DFT results

Formula  Symmetry  Theory  Mean plasma frequency [eV]
MoNO  P-6m2, hexagonal  r2SCAN, from the Fermi surface  6.52
D03 TaW3  -  r2SCAN, from the Fermi surface  7.03
Sn4Sb3  R-3m  r2SCAN, from the Fermi surface  5.52
KIn3Cl6  Pmc21  r2SCAN+rVV10, from the Fermi surface  2.53
GaSi2Sn2  I-4, tetragonal  r2SCAN+rVV10, from the Fermi surface  4.08
NiFe2AlTe2  P63/mmc  r2SCAN, from the Fermi surface  1.68
Ba2BiCdO6  R-3, rhombohedral  r2SCAN, from the Fermi surface  2.50
Y4ON3  Pm-3m  r2SCAN, from the Fermi surface  4.43
CIn2S2Ta2  R-3m, rhombohedral  r2SCAN, from the Fermi surface  5.56
C2ScW  R-3m, rhombohedral  r2SCAN, from the Fermi surface  5.22
1T-NbS2  P-3m1, trigonal  r2SCAN, from the Fermi surface  4.50
FeCoP2  Pmn21  r2SCAN, from the Fermi surface  3.13